1. InGaZnO$_{4}$ in the amorphous state, reaction Ga-O + HF → Ga-F + H-O of one molecule with one Ga-O bond, local environment of one typical 1.84 Å bond: 4 O around the attacked Ga, 2 Ga and 2 In around the departing O, with angles of 104°, 121° and 135° to the bond at the latter: r2SCAN+rVV10 (remark: a learned potential made the glass; other bonds change too; the molecule falls apart with no barrier; the attacked bond doesn't fully break) zero-point energy correction to the reaction energy (relative to the free gas and the empty glass) 0.11 eV
2. bare monoclinic ZrO2(-111), ligand transfer O* + SOCl2 → O-SOCl* + Cl*, which hands Cl to a top Zr atom (originally bonded to 6 O), 1.33 nm² cell: r2SCAN+rVV10 (remark: the ligand ends on another atom) ZPE(product) − ZPE(separated reactants) 0.06 eV
3. a-BN (sp²), reaction B-N + NH3 → B-NH2 + H-N of one molecule with one B-N bond, for cleavage of one 1.51 Å bond chosen for its low transition- and final-state energies, with attack on B bound to 3 N and the leaving N bridging 3 B at 105° and 135° to the cleaved bond: r2SCAN+rVV10 (remark: the glass is a bond-switching model) zero-point energy correction to the reaction energy (relative to the free gas and the empty glass) 0.17 eV
4. otherwise clean Si0.75Ge0.25(001)-2×1, reaction Cl* + H* → HCl(g) (recombinative desorption) at neighbouring atoms of two dimers in one row (Si-Cl and Si-H), 2.41 nm² cell: r2SCAN+rVV10 (remark: one random arrangement of the alloy) difference in zero-point energy between the separated products and the reactant state (products minus reactant) -0.08 eV
5. otherwise hydrogen-covered silicon (001)-(2×1) surface, reaction Cl* + H* → HCl(g) (recombinative desorption) at the two atoms of one dimer (Ge-Cl and Ge-H), lateral cell area of 2.36 nm²: r2SCAN+rVV10 difference in zero-point energy between the separated products and the reactant state (products minus reactant) -0.06 eV
6. H-terminated Si(110) except at the reaction site, reaction SnCl4(g) → SnCl3* + Cl* (dissociative adsorption) at two top atoms that surface each other across a trough (bare Si and bare Si), lateral cell area of 1.25 nm²: r2SCAN+rVV10 ZPE contribution to the overall reaction energy, from the separated reactants to the product 0.04 eV
7. α-AlF3(01-12) at its fivefold site, ligand transfer F* + SiCl4 → Cl* + SiFCl3, which hands Cl to a top Al atom (originally bonded to 5 F), 1.92 nm² cell: r2SCAN+rVV10 (remark: the ligand ends on another atom) ΔZPE of reaction (separated reactants → separated products) 0.00 eV
8. alpha-cristobalite SiO$_{2}$ (101) surface, single silanol coverage 4.9 /nm², reaction O-H* + Mo(NMe2)4 → O-Mo(NMe2)3* + HNMe2 (first ligand exchange), lateral cell area of 1.63 nm²: r2SCAN+rVV10 (remark: a structure isn't fully relaxed) ΔZPE of reaction (separated reactants → separated products) 0.01 eV